How well do first-principles methods describe Na2MoTe4O12 (C2/c)?

### Density
| source | value | notes |
|---|---|---|
| DFT-r2SCAN | 5.08 g/cm³ | calculated |
| expt. | 5.086 g/cm³ | calculated from X-ray cell, X-ray diffraction |